Computed values

At the r²SCAN+D3(BJ) level, a neutral In vacancy (site 2 of 4) in In4Ga4Se7Te (space group P1) (32-atom cell, from the pure elements) shows a defect formation energy of 3.09 eV.
At the optB88-vdW level, a neutral titanium vacancy defect in tetragonal ordered Hf$_{0.2}$Ti$_{0.8}$C (space group I4/m) (40-atom cell, chemical potentials of the pure elements) (remark: doubtful: it includes the strain energy of another functional's geometry) shows a defect formation energy of 8.61 eV.
At the r²SCAN+SOC level, neutral interstitial yttrium in tetragonal Pd$_5$YTe (space group P4/mmm) (28-atom cell, chemical potentials of the pure elements) shows a defect formation energy of -0.73 eV.
At the r2SCAN meta-GGA level, a neutral zirconium vacancy defect (site 2 of 4) in triclinic Zr$_4$Hf$_3$CN$_6$ (space group P1) (28-atom cell, chemical potentials of the pure elements) shows a defect formation energy of 3.68 eV.
At the DFT (PBEsol) level, a neutral H interstitial in orthorhombic Sr2Si (space group Pnma) (24-atom cell, Sr-rich) shows a defect formation energy of 0.25 eV.
At the r²SCAN+rVV10 level, a neutral selenium vacancy defect in trigonal CoSe (cobalt(II) selenide) (space group P$\bar{3}$m1) (in the cobalt-rich limit, using a cell of 36 atoms) (remark: doubtful: the cells may be in different spin or electronic states, so their differences needn't come from the stated change) shows a defect formation energy of 1.48 eV.
According to AM05, a neutral sodium vacancy defect (11-fold site) in trigonal BiNa$_2$Cs (space group P$\bar{3}$m1) (32-atom cell, chemical potentials of the pure elements) (remark: doubtful: it includes the strain energy of another functional's geometry) has a defect formation energy of 1.30 eV.
At the DFT (PBEsol) level, a neutral titanium vacancy defect in tetragonal PtMo$_2$Ti (space group P4$_2$/mmc) (32-atom cell, chemical potentials of the pure elements) shows a defect formation energy of 2.52 eV.
At the DFT (PBEsol) level, a neutral cesium vacancy defect (18-fold site) in orthorhombic CsCuBr$_3$ (cesium copper tribromide) (space group C222$_1$) (40-atom cell, chemical potentials of the pure elements) shows a defect formation energy of 4.30 eV.
At the r²SCAN+D3(BJ) level, a neutral tantalum vacancy defect in tetragonal Pd$_9$Ta$_2$Mg (space group P4/mmm) (24-atom cell, chemical potentials of the pure elements) shows a defect formation energy of 2.99 eV.
At the r2SCAN meta-GGA level, a neutral hydrogen interstitial in hexagonal Al$_3$LaGe$_2$ (space group P6$_3$/mmc) (48-atom cell, chemical potentials of the pure elements) shows a defect formation energy of 0.00 eV.
At the MACE-MPA-0 (machine-learned potential) level, a neutral germanium vacancy defect in rhombohedral CoFe$_4$Ge$_2$ (space group R$\bar{3}$m) (28-atom cell, chemical potentials of the pure elements) shows a defect formation energy of 1.49 eV.
According to MACE-MPA-0 (machine-learned potential), a neutral nitrogen interstitial in tetragonal ZnLa$_2$Ca (space group P4/mmm) (32-atom cell, chemical potentials of the pure elements) has a defect formation energy of -2.31 eV.
At the r2SCAN meta-GGA level, a neutral niobium vacancy defect in tetragonal SnNbTi$_2$ (space group P4/mmm) (32-atom cell, chemical potentials of the pure elements) shows a defect formation energy of 1.78 eV.
According to DFT-LDA, a neutral Se-on-Ag antisite (site 2 of 2) in K2Ag2TiSe4 (space group C222) (36-atom cell, from the pure elements) (remark: doubtful: it includes the strain energy of another functional's geometry) has a defect formation energy of 1.60 eV.
According to DFT-LDA, a neutral potassium vacancy defect in trigonal K$_2$SiH$_6$ (potassium hexahydridosilicate) (space group P$\bar{3}$m1) (54-atom cell, chemical potentials of the pure elements) (remark: doubtful: it includes the strain energy of another functional's geometry) has a defect formation energy of 3.08 eV.
According to DFT (PBEsol), a neutral manganese vacancy defect in tetragonal Al$_8$Mn$_4$Ca (space group I4/mmm) (26-atom cell, chemical potentials of the pure elements) (remark: doubtful) has a defect formation energy of 1.69 eV.
According to MACE-MPA-0 (machine-learned potential), neutral indium on the phosphorus site (site 1 of 5) in trigonal ordered InP$_{0.625}$As$_{0.375}$ (space group P3m1) (48-atom cell, chemical potentials of the pure elements) has a defect formation energy of 1.54 eV.
At the PET-OMat-S (machine-learned potential) level, a neutral manganese vacancy defect in tetragonal GaMn$_4$CuSe$_8$ (space group I$\bar{4}$m2) (28-atom cell, chemical potentials of the pure elements) shows a defect formation energy of 1.59 eV.
According to DFT (PBEsol), a neutral nitrogen vacancy defect (next to 6 Nb) in hexagonal Nb$_3$ZrN$_4$ (space group P$\bar{6}$m2) (32-atom cell, chemical potentials of the pure elements) has a defect formation energy of 3.22 eV.
At the HSE06 hybrid DFT level, a neutral Se vacancy in a sheet of HgSe (32-atom cell, Hg-rich) shows a defect formation energy of 0.81 eV.
According to r2SCAN meta-GGA, neutral titanium on the platinum site in orthorhombic NiPt$_2$Ti$_3$Si$_3$ (space group Imm2) (36-atom cell, chemical potentials of the pure elements) has a defect formation energy of 4.88 eV.
According to rSCAN, neutral tin on the hafnium site (site 1 of 2) in trigonal ordered HfSnS$_{1.5}$Se$_{2.5}$ (space group P3m1) (36-atom cell, chemical potentials of the pure elements) (remark: doubtful: it includes the strain energy of another functional's geometry) has a defect formation energy of 4.17 eV.
According to HSE06 hybrid DFT, a neutral nitrogen vacancy defect (next to 3 Hf and 3 Zr) in trigonal ordered Hf$_{0.5}$Zr$_{1.5}$SnN (space group P3m1) (32-atom cell, chemical potentials of the pure elements) (remark: doubtful: it includes the strain energy of another functional's geometry) has a defect formation energy of 3.36 eV.
At the DFT (PBEsol) level, neutral interstitial astatine in trigonal RhSrO$_6$At (space group P312) (27-atom cell, chemical potentials of the pure elements) shows a defect formation energy of 3.49 eV.
According to SevenNet-l3i5+D3(BJ) (machine-learned potential), a neutral chlorine vacancy defect in vacancy-ordered double perovskite cesium tellurium chloride (space group Fm$\bar{3}$m) (36-atom cell, chemical potentials of the pure elements) has a defect formation energy of 1.55 eV.
At the PET-MAD-S 1.6 (machine-learned potential) level, a neutral zirconium vacancy defect in monoclinic Pd$_3$ZrGe$_3$Si (space group Pm) (32-atom cell, chemical potentials of the pure elements) (remark: doubtful: it relaxed to a cell whose proportions differ from the given one's by over 8%) shows a defect formation energy of 2.21 eV.
At the SevenNet-l3i5 (machine-learned potential) level, a neutral nickel vacancy defect in monoclinic Sn$_2$Ni$_2$ScLa (space group C2/m) (24-atom cell, chemical potentials of the pure elements) shows a defect formation energy of 0.87 eV.
According to HSE06 hybrid DFT, a neutral iridium vacancy defect in hexagonal Au$_3$Ir$_2$Hf$_3$ (space group P$\bar{6}$2m) (24-atom cell, chemical potentials of the pure elements) (remark: doubtful: it includes the strain energy of another functional's geometry) has a defect formation energy of 2.28 eV.
At the HSE06 hybrid DFT level, a neutral scandium vacancy defect (site 2 of 2) in rhombohedral Sc$_2$LuYO$_6$ (space group R3) (40-atom cell, chemical potentials of the pure elements) shows a defect formation energy of 14.39 eV.
According to r2SCAN meta-GGA, a neutral carbon vacancy defect (next to 3 Ti and 3 W) in rhombohedral Ta$_2$WTi$_2$C$_5$ (space group R3m) (40-atom cell, chemical potentials of the pure elements) has a defect formation energy of 0.32 eV.
According to r2SCAN meta-GGA, a neutral aluminum vacancy defect in hexagonal Al$_2$Pt$_3$La (space group P6/mmm) (36-atom cell, chemical potentials of the pure elements) has a defect formation energy of 1.96 eV.